DFT results

4H-silicon carbide, Pd_Si, 4H polytype, charge -1, spin 3/2, on the hexagonal site of Si, about C3v symmetry, nucleus: Si with 4 C at 1.83 to 1.90 Å, 3.09 Å from the atom with the most spin, mean of 6 alike
functional: r2SCAN on HSE06 geometries
remark: the isotropic part lacks core polarization
isotropic hyperfine interaction with the ²⁹Si nucleus: 0.87 MHz
anisotropic part b of the silicon-29 hyperfine interaction (where A∥ = a + 2b): -0.22 MHz

diamond cubic silicon in Fd-3m, cubic, (S_Si + Pt_Si) complex, charge -1, spin 1/2, about Cs symmetry, nucleus: Si with 4 Si at 2.36 to 2.39 Å, 4.03 Å from the atom with the most spin, mean of 2 alike
functional: PBEsol on HSE06 geometries
remark: this charge is never the stable one; rough, as it's sensitive to the k-mesh; the isotropic part lacks core polarization
isotropic hyperfine interaction with the ²⁹Si nucleus: -4.30 MHz
anisotropic part b of the silicon-29 hyperfine interaction (where A∥ = a + 2b): -2.10 MHz